First-principles data

Calculations on a C atom (bonded to 1 O at 1.56 Å and 3 Si at 1.85 to 1.96 Å; 3.0 Å from the defect's centre; 0.7 Å into the 4H-SiC from the interface) at a C vacancy (charge +2; 2.2 Å into the 4H-SiC from the interface) in a stack of SiO$_{2}$/4H-SiC(11$\bar{2}$0) with HSE06 (remark: one small model of the interface; atoms move off their sites) yield an intrinsic-atomic-orbital (IAO) charge of C (ground state) of -0.59 e.